crystal & space group & system & theory & result \\
\hline
Al3 As4 In1 Se1 Zn1 & R3m, No. 160 & temperature: 300 & Boltzmann equation in r2SCAN & Tr(κ$_{L}$)/3 (r2SCAN, T = 300 K) 15.3 W m⁻¹ K⁻¹; smallest eigenvalue of the κ$_{L}$ tensor at room temperature (r2SCAN-BTE) 9.09 W m⁻¹ K⁻¹; max/min LTC anisotropy at room temperature (DFT-r2SCAN + BTE) 2.02; mean phonon Γ/ω at room temperature (r2SCAN BTE) 0.75 %; Wigner coherence term as a fraction of the total lattice thermal conductivity at room temperature (r2SCAN, Boltzmann transport) 0.64 % \\
Fe1 Na1 O4 P1 & Pnma, No. 62 & - & r2SCAN+U, with HSE06's ε∞ & wavenumber of the highest vibrational mode at the Brillouin zone center with TO–LO splitting 1150 cm-1; Pekar factor 1/ε$_{∞}$ − 1/ε_0 0.254 \\